Simulation summary

1. tetragonal BeCdGe₂Bi₄ (I4̄): r²SCAN ρ 7.288 g/cm3, mean nearest-neighbour distance 2.649 Å, a 6.306 Å, lattice parameter c 12.63 Å, mean distance between the germanium site and the 4 closest atoms 2.769 Å
2. Cs2AuCuSe2 (C2/m): GGA-PBEsol lowest optical phonon frequency at Γ (imaginary shown as negative) 22.99 cm⁻¹, average ε_∞ 4.916, mean long-wavelength refractive index 2.217
3. trigonal Si₃C (P3̄m1): GFN1-xTB (tight binding) lowest optical phonon frequency at Γ (imaginary shown as negative) 58.23 cm⁻¹
4. MgBeC4 (Cmmm): MN12-L directional harmonic mean hole mass ⟨1/m_h*⟩⁻¹ 1.534 m_0
5. monoclinic ZrTiSe₄ (P2/m), -1% uniaxial strain along [010]: r2SCAN+D3(BJ) lowest optical phonon frequency at Γ (imaginary shown as negative) -51.13 cm⁻¹
6. rhombohedral LiCaRuGa₃ (R3m), -1.5% biaxial strain in the (0001) plane: PET-OMAD-S (machine-learned potential) strain energy per atom 3.353 meV per atom, average in-plane normal stress (+ tensile, − compressive) -2.118 GPa
7. tetragonal AgGaSnS₄ (I4̄): vdW-DF-cx (remark: doubtful: it includes the strain energy of another functional's geometry) ΔE_f -0.51 eV/atom
8. rhombohedral In₂Al₅Sb₇ (R3m): r2SCAN0+SOC calculated minimum direct band gap 1.885 eV
9. orthorhombic B₄AlSb₃As₂ (Imm2), +0.75% uniaxial strain along [001]: GGA-PBEsol electronic density of states near the Fermi level (within about 0.2 eV) 0.091 states/eV per atom, strain energy per atom 0.394 meV per atom, applied uniaxial stress (σ > 0 for tension) 0.966 GPa
10. orthorhombic ScNbO₄ (Cmc2₁): HSE lowest optical phonon frequency at Γ (imaginary shown as negative) 56.73 cm⁻¹
11. Ag2P2O7 (C2/m): r2SCAN+rVV10 mean atomic volume 12.4 A^3/atom
12. trigonal RuIr₂ (P3̄m1): LDA (VWN) electronic density of states near the Fermi level (within about 0.2 eV) 0.909 states/eV per atom, average v_F 6.433 10⁵ m/s
13. orthorhombic Ga₅N₃PAs (Imm2): GGA-PBEsol K_0 126 GPa
14. Ba2PbS3 (P-3m1): GGA-PBEsol second-order elastic constant C33 73.44 GPa, second-order elastic constant C44 38.53 GPa, Poisson's ratio (Voigt–Reuss–Hill average) 0.278, polycrystalline longitudinal sound velocity 3.984 km/s, polycrystalline shear wave velocity 2.208 km/s, θ_D from the mean sound velocity 236.6 K
15. Sc2O2S (P-3m1), -1.5% biaxial strain in the (0001) plane: WC strain energy per atom 5.355 meV per atom, average in-plane normal stress (+ tensile, − compressive) -4.416 GPa
16. monoclinic TaCr₂S₆ (C2/m): GGA-PBEsol electronic density of states near the Fermi level (within about 0.4 eV) 0.488 states/eV per atom, electron spin polarization in an energy window around E_F 70.46 %, maximum site-projected spin moment 2.924 μB
17. FrCsPtH2 (Cmcm): r²SCAN ΔE_f -0.37 eV/atom
18. CaZr2Ir2 (I4/mmm), -3% biaxial strain in the (001) plane: r²SCAN strain perpendicular to the (001) plane 3.052 %
19. monoclinic LaYO₃ (C2/m): MACE-MPA-0+D3(BJ) (machine-learned potential) (remark: doubtful: the cell and its end members may not have kept one structure) excess enthalpy over a mechanical mixture of C2/m Y₂O₃ and C2/m La₂O₃ 23.59 meV per atom
20. monoclinic In₃Al₃P₅Bi (Cm): r²SCAN mean atomic volume 24.7 A^3/atom
21. NaAg2BiBr3Cl3 (P1): GGA-PBEsol electron band mass 0.98 m_0
22. trigonal Sn₃S₃Se₂Te (P3m1), on the lattice of Zr3S3Se2Te: rVV10 lowest optical phonon frequency at Γ (imaginary shown as negative) 19.96 cm⁻¹
23. monoclinic WMo₂STe₅ (Cm): BEEF-vdW directional harmonic mean hole mass ⟨1/m_h*⟩⁻¹ 1.639 m_0
24. Pt2IBr3 (P1): r²SCAN lowest optical phonon frequency at Γ (imaginary shown as negative) 28.71 cm⁻¹, average ε_∞ 6.322, mean long-wavelength refractive index 2.514